ZrMn2As2 (I4/mmm) was studied in PBEsol+SOC, where its DOS near E_F (about ±0.2 eV) equals 0.775 states/eV per atom, its maximum atom-resolved spin moment equals 2.484 μB and its largest magnitude of the atomic orbital moment μ_L equals 0.027 μB.